Computed values

Formula  Space group  Method  Principal component of the electric field gradient at the yttrium site [×10²¹ V/m²]  EFG asymmetry (Y)  Principal component of the electric field gradient at the aluminum site [×10²¹ V/m²]  EFG asymmetry (Al)  Magnitude of CQ(Al) [MHz]  Highest Al NQR frequency [MHz]
Al₂Ir₂Y  I4/mmm  r²SCAN  9.18  0.00  -0.25  0.00  0.877  0.263